DFT results

Calculations on Ga$_{2}$Ge$_{2}$Te$_{7}$ in C2/m, #12 with PBEsol yield an average nearest-neighbor distance at the 6-coordinate Ga site of 2.949 angstrom.